First-principles data

Sr4As2O (space group I4/mmm, #139) was studied in r2SCAN meta-GGA, where its magnetic moment per atom equals 0.00 μB/atom.
Bi3Ni2CoO8 (space group Pmc2_1, #26) was studied in r²SCAN+U, where its magnetic moment per atom equals 0.00 μB/atom.
TmYBi2 (space group I4_1/amd, #141) was studied in r2SCAN meta-GGA (remark: 4f moments left out), where its magnetic moment per atom equals 0.00 μB/atom.
Sc4Ti3O12 (space group P-1, #2) was studied in HSE06 hybrid DFT, where its magnetic moment per atom equals 0.00 μB/atom.
Within r²SCAN+rVV10, PbHfO4 (space group Cmmm, #65) is found to have a magnetic moment per atom of 0.00 μB/atom.
Within r²SCAN+rVV10, LiCuGaAlS4 (space group P2221) is found to have a magnetic moment per atom of 0.00 μB/atom.
Within r2SCAN meta-GGA, La4CuAl3O12 (space group C2/c, #15) is found to have a magnetic moment per atom of 0.00 μB/atom.
TlFe(BO3)(NO3) (space group R3) was studied in r²SCAN+U+rVV10, where its magnetic moment per atom equals 0.00 μB/atom.